Calculated properties

## Ir4N3P5 [P1]
AM05 results
remark: doubtful: it includes the strain energy of another functional's geometry
mixing enthalpy with respect to P21/c IrN2 and P21/c IrP2: 124.9 meV atom⁻¹